interstitial Na near the interface of SiO2 on Si3N4, 2.9 Å into the amorphous SiO2 from interface 2, bonded to 6 O at charge +1 by HISS (remark: one site in one model; shallow levels aren't counted) => stable charge across the gap of amorphous Si3N4 1 e